Calculated properties

amorphous SiO2 with 4.1 OH per nm², RuO4 adsorbed, 1.45 nm² cell; optB88-vdW//r2SCAN+rVV10 (remark: not checked against measurements; one patch of a glass that a learned potential made; the slab has a lower form); molecular adsorption energy (negative if bound): -0.70 eV